With r2SCAN shifted to the HSE06 gap, we obtain for LaSiP3 (Pna21) a static index of refraction (electronic only) of 3.25, a high-frequency dielectric constant of 10.6, a RI at 589 nm of 3.81, a double refraction at long wavelengths of 0.161, a double refraction for 589 nm light of 0.336 and a photon energy at which the direct absorption coefficient reaches 1 μm⁻¹ of 1.50 eV. Calculations on BaSrNBr (R3m) with r2SCAN+rVV10 yield a density-of-states mass of conduction electrons of 1.6 m_0, an effective density of states at the conduction band edge at room temperature of 5e+19 cm⁻³, an energy offset of the second conduction band from the first of 1.63 eV, an effective mass of a hole (m*_h) of 10 m_0, a density of states effective mass of holes of 27 m_0 and a valence band effective density of states N_v at room temperature of 3.5e+21 cm⁻³. Calculations on rock-salt CaTe (Fm-3m) with r2SCAN+rVV10 yield a density-of-states mass of conduction electrons of 0.95 m_0, an effective density of states at the conduction band edge at room temperature of 2.3e+19 cm⁻³, an energy offset of the second conduction band from the first of 2.13 eV, an effective mass of a hole (m*_h) of 0.59 m_0, a density of states effective mass of holes of 1.1 m_0 and a valence band effective density of states N_v at room temperature of 3e+19 cm⁻³. With r²SCAN, we obtain for Sc2MoInC (P4/mmm) a NN Mo–C separation of 2.06 Å, a NN Sc–C separation of 2.28 Å and a NN Sc–In separation of 3.08 Å. With r²SCAN, we obtain for Rh3Be5 (Cmmm) an optical absorption per unit volume of a small spherical particle in water between 400 and 700 nm of 14 μm²/μm³ and an optical absorption per unit volume of a small spherical particle in water between 700 and 1350 nm of 4.6 μm²/μm³. With r²SCAN, we obtain for Co3As (Cmcm) an interband ε_2 at 0.5 eV of 58, an interband ε_2 at 0.75 eV of 54, an interband ε_2 at 1 eV of 45, an interband ε_2 at 1.25 eV of 37, an interband ε_2 at 1.5 eV of 32 and an interband ε_2 at 2 eV of 22. Calculations on K2NdTmS4 (P2/m) with r2SCAN+rVV10 yield a conduction-band effective mass of 0.58 m_0. Calculations on Mg10PtBi4 (I4/m) with r2SCAN+rVV10 yield an electric field gradient (EFG) V_zz at bismuth nuclei of -2.05 ×10²¹ V/m², a Bi-site field-gradient asymmetry parameter of 0.54, an unsigned quadrupole coupling constant (QCC) of Bi of 20.9 MHz and a highest nuclear quadrupole resonance frequency of bismuth of 3.40 MHz. With r2SCAN+U, we obtain for K3NpPu2O9 (Cm) a formation enthalpy of -2.85 eV per atom. With r²SCAN, we obtain for ZnIn4Ga (I422) a formation enthalpy of 0.05 eV per atom. With r²SCAN, we obtain for La2Fe (Pnma) an average Bader charge of La of 0.79 e and an average Bader charge of Fe of -1.58 e. With r²SCAN, we obtain for MgCu5 (P-62m) a L* (CIELAB colour) of 89, an a* coordinate in CIELAB color space of 2, a CIELAB b* of 9 and a chroma C* of 9. With r²SCAN, we obtain for NbPdP2 (Pnma) an electric field gradient (EFG) V_zz at niobium nuclei of 1.79 ×10²¹ V/m², a Nb-site field-gradient asymmetry parameter of 0.73, an unsigned quadrupole coupling constant (QCC) of Nb of 13.9 MHz and a highest nuclear quadrupole resonance frequency of niobium of 2.21 MHz. Calculations on SrAuIn2 (P2_1/m) with r²SCAN yield a reflectivity for light of wavelength 450 nm of 61 %, a reflectivity for light of wavelength 550 nm of 63 %, a reflectivity for light of wavelength 633 nm of 61 % and a reflectivity for light of wavelength 650 nm of 61 %. Calculations on lanthanum diantimonide (Cmce) with r2SCAN+rVV10 yield a reflectivity for light of wavelength 450 nm of 42 %, a reflectivity for light of wavelength 550 nm of 39 %, a reflectivity for light of wavelength 633 nm of 44 % and a reflectivity for light of wavelength 650 nm of 46 %. Calculations on KPb2SbCl8 (P2/m) with r2SCAN+rVV10 yield an energy separation ΔE to the next valence band of 1.05 eV.